Task: estimate the r2SCAN+rVV10 result for initially clean bixbyite In2O3(111) after adsorption of 6.8 HCl/nm² (1.78 nm² slab cell) (remark: a rebuilt layer, which a real surface needn't reach; from a provisional projection).
Answer: mean ICOHP of the intact back bonds to In before the modification (surface O bonded to 1 H of the added atoms) -4.00 eV and mean ICOHP of the intact back bonds to In after the modification (surface O bonded to 1 H of the added atoms) -3.18 eV